Compound; Space group; Case; Method; Workfunction [eV]
CuRhV₆; Pm3̄; (2 1 1) slab; DFT-r2SCAN; 4.19
FePt5Ga2; Cmmm; (221) surface; DFT-r2SCAN; 5.10
RhW; Pmma; (1 1 1) slab; DFT-PBEsol; 4.86
Ni3Sn-type AlLa₃; P6₃/mmc; (303̄1) slab; DFT-r2SCAN; 2.92
Hf4ON; P21/c; (21-1) surface; DFT-r2SCAN; 3.22
Sc5Co2; C2/c; (311) surface, no spin; DFT-r2SCAN; 2.91
BaLaPb; I4/mmm; (0 0 1) slab; DFT-r2SCAN; 2.05
N₂OZr₆; Pnnm; (1 1 2) slab; DFT-r2SCAN; 3.37
PdAu3; I4/mmm; (112) surface; r2SCAN+rVV10; 5.27
FeAl3Si2; Pbcn; (100) surface, no spin; DFT-r2SCAN; 4.62
BTaW; Cmcm; (1 5 1) slab; DFT-r2SCAN; 4.00
Cu₂LaSb₂; Cmcm; (1 1 1) slab; r2SCAN+rVV10; 4.11